First-principles data

crystal  space group  system  functional  calculated band gap Eg [eV]
Sn4NiAuPd2  #164  -  LDA (VWN)  0.0
SiP2O7  P63/m  +2% biaxial strain in the (0001) plane, other dimensions held  revTPSS  6.0
Os3Mo  #59  biaxial ε∥ = +1.5%, (100) plane  HSE12s  0.0
Ca5BiPO2  Cm  -  HSEsol  2.0